First-principles data

Formula, Symmetry, Method, BSE binding energy of the lowest singlet exciton [eV], Energy spacing from the lowest singlet exciton (S1) to the first nondark one [meV], Energy of the lowest singlet exciton relative to the lowest triplet [meV]
Ba2NiTiO6, P-3m1, the Bethe-Salpeter equation (on r2SCAN's bands), 1.429, 659, 487.6